Formula	Symmetry	System	Functional	Ionisation energy [eV]	experimental value
ordered Sn$_{0.5}$Ge$_{0.5}$O$_2$	#14	(010) face, 9.9 Å thick film	PBE0@PBE	9.28	-
wurtzite ZnS	P63mc	(11-20) surface, 5.7 Å film	PBEsol+D3(BJ)	6.23	ZnS (phase not stated): ionisation energy = 7.5 eV
ClK	-	(001) face, 9.4 Å thick film	AM05	6.14	ClK (Fm-3m): ionisation energy = 8.72 eV (photoelectric threshold)
MgTe	-	(10-10) film, about 7 Å thick, with Se for the outermost Te	PBE+D3(BJ)	5.82	-